Q: What does r2SCAN+rVV10 give for Ba3SiO (space group R-3c)?
A: The D_calc is 5.00 g/cm³, the energy relative to the most stable decomposition products is -28 meV atom⁻¹ and the cohesive energy per atom is 4.31 eV/atom.